DFT results

tetragonal Pd6PtCr [P4/mmm, No. 123], neutral missing palladium atom (site 2 of 2), 32-atom supercell, elemental reference states by SevenNet-l3i5 (machine-learned potential) => energy of formation 1.2 eV
AgCu4Al3 [Pmma], Au substituting for Ag, 1 in 4 by PET-OMat-S (machine-learned potential) => substitution energy -0.5 eV
Sc3AuO6 [P-1], (100) surface, 9.6 Å film by HSE06 => calculated electronic band gap 3.7 eV
orthorhombic Al4CuPdSc2 [Amm2, No. 38], zirconium-on-scandium substitution (next to 10 Al and 3 Cu), 1-in-8 replacement by HSE06 => density of states within about 0.4 eV of the Fermi energy 0.261 states/eV per atom
rhombohedral Cu6Pt [R-3, No. 148], (10-11) facet, film thickness 12.9 Å by r²SCAN => workfunction 4.4 eV
cubic CdFe4Ta [F-43m, No. 216] by vdW-DF-cx => density of states within about 0.4 eV of the Fermi energy 0.829 states/eV per atom, spin polarization around the Fermi energy -9.49 %, maximum spin magnetic moment on a single atom 1.612 μ_B
hexagonal SnCu3 [P63/mmc, No. 194], titanium-on-tin substitution, 1-in-6 replacement by PBEsol => density of states within about 0.4 eV of the Fermi energy 0.356 states/eV per atom
monoclinic Sn2CdPbS4 [Pm, No. 6] by rVV10 (remark: doubtful) => hole conductivity effective mass (directional harmonic mean) 0.344 mₑ
Cs2US4 [I4/mmm], V substituting for U, 1 in 5 by PBEsol => total magnetic moment per cell 1 μ_B, maximum spin magnetic moment on a single atom 0.183 μ_B
trigonal MoTiSe2Te2 [P3m1, No. 156], sulfur-on-selenium substitution (site 4 of 4), 1-in-12 replacement by HSE06 => density of states within about 0.4 eV of the Fermi energy 0.230 states/eV per atom
orthorhombic AlAg4Au [Cmmm, No. 65] by WC => V/N 17 Å3/atom
Ca5ZnIn4, (110) film, about 8 Å thick, with Al for the outermost In by r²SCAN => workfunction 3.4 eV
orthorhombic MgCaBaTe3 [Cmcm, No. 63], neutral calcium-on-magnesium antisite, calculated in a cell of 36 atoms by HSE06 => calculated largest gap near EF 2.231 eV, calculated highest occupied to lowest unoccupied eigenvalue gap 2.231 eV
monoclinic Al2In5As6Sb [Cm, No. 8], neutral indium-on-aluminum antisite (next to 4 As), 28-atom supercell, elemental reference states by r²SCAN => energy of formation 0.4 eV
orthorhombic MoZrO4 [Cmmm, No. 65] by r²SCAN => net spin moment 0.3 μB/atom
wurtz-stannite Cu2MgSiSe4, antimony-on-silicon substitution, 1-in-4 replacement by r²SCAN => total magnetic moment per cell 1 μ_B, maximum spin magnetic moment on a single atom 0.135 μ_B